First-principles data

Calculations on kesterite CZTSe [I4̄] (-2% uniaxial strain along [100]) with PET-OMat-S (machine-learned potential) yield an energy relative to the unstrained cell of 1.159 meV/atom and a uniaxial stress, positive in tension of -0.752 GPa.

Calculations on Ta2O5 [C2/m] (+1.5% shear strain between [001] and [010]) with PET-OMat-S (machine-learned potential) yield an energy relative to the unstrained cell of 0.266 meV/atom and a shear stress of 0.331 GPa.